[DFT-r2SCAN] Mg₂Au₃Bi (No. 123): unscreened Drude ħω_p = 6.95 eV, minimum unscreened plasma energy over polarizations = 6.36 eV, energy of the lowest-lying plasmon = 10.44 eV, −ε′/ε″ (633 nm) = 0.91, solar absorptance αs (opaque) = 26 %, VLT (10 nm film) = 19 %
[r2SCAN+rVV10] HgInBr (No. 129): unscreened Drude ħω_p = 2.92 eV, minimum unscreened plasma energy over polarizations = 0.37 eV, energy of the lowest-lying plasmon = 9.93 eV, interband threshold energy Eib = 0.55 eV, solar absorptance αs (opaque) = 64 %, VLT (10 nm film) = 46 %